Computed values

| compound | space group | system | functional | result |
|---|---|---|---|---|
| NbOF | P63mc | - | r²SCAN+rVV10 | calculated Kane energy of the transition across the least direct gap 1.86 eV |
| LiSn2N3 | Cmc21 | - | r²SCAN | calculated Kane energy of the transition across the least direct gap 4.19 eV; calculated height of the onset of absorption above the band gap 0.05 eV |
| PbBi₂MgTi₂O₉ | P3c1, No. 158 | gap: HSE06, wavelength: 450, thickness: 500 | r²SCAN | calculated Kane energy of the transition across the least direct gap 0.01 eV |
| orthorhombic germanium telluride | - | - | r²SCAN+rVV10 | calculated Kane energy of the transition across the least direct gap 1.87 eV |